Simulation summary

a free-standing (101) film of 6 cation layers cut from tetragonal (P42/nmc) ZrO2 (indexed on a 3.6 × 3.6 × 5.2 Å cell, 1×2 cell, bare) was studied in r²SCAN on r²SCAN+rVV10 geometries (remark: not checked against measurements), where its surface energy per unit area (mean of both faces) equals 1.22 J/m2, its E_rel (reference: bulk monoclinic P21/c) equals 367.5 meV per cation, its E(parent bulk) − E(monoclinic P21/c bulk) equals 79.8 meV per cation and its magnitude of the vacuum potential step across the slab equals 0.00 eV.

Within r²SCAN on r²SCAN+rVV10 geometries, a free-standing (100) film of 6 cation layers cut from polar orthorhombic (Pca21) Hf0.5Zr0.5O2 (polar axis c, Hf and Zr in alternate planes, with 2 × (O replaced by NH) on each face per 26 Å² cell) (remark: not checked against measurements) is found to have a surface energy per unit area (mean of both faces, relative to the crystal and free NH3 and H2O at 0 K) of 3.02 J/m2, a relative energy (references: monoclinic P21/c bulk, free NH₃ and free H₂O, 0 K) of 854.9 meV per cation, an E(parent bulk) − E(monoclinic P21/c bulk) of 54.6 meV per cation and a ΔE_rxn of the bare slab with NH₃, evolving H₂O, per O exchanged for NH (negative if exothermic) of 1.126 eV.